DFT results

Crystal, Case, Functional, Remark, Hf(film)–Ti(electrode) contacts per unit interface area [per nm²], Minimum distance between Hf in the film and Ti in the electrode [angstrom], "Average Hf–Ti contact length (Hf in the film, Ti in the electrode) [angstrom]"
a shorted capacitor of polar (Pca21) Hf0.5Zr0.5O2 (001) between Ti-ended TiN(111) electrodes, "8 cation planes thick, ordered alloy, rock-salt TiN strained to fit the film, abrupt single-domain model, polarization counted from cubic fluorite, with 1/2 O added and 1/2 H added for each outermost cation at its top interface, polarized toward the top interface, at the interface that the polarization points away from", r2SCAN+rVV10, not checked against measurements, 13.9, 2.94, 3.47
shorted metal-ferroelectric-metal structure of Pca2_1 HfO2(001) with Ti-terminated TiN(111) as top and bottom electrodes, "8 cation planes thick, rock-salt TiN strained to fit the film, abrupt single-domain model, polarization counted from cubic fluorite, with 1/2 O removed and 1/2 F added for each outermost cation at its top interface, polarized away from the top interface, at the interface that the polarization points away from", r2SCAN+rVV10, not checked against measurements, 22.9, 3.07, 3.39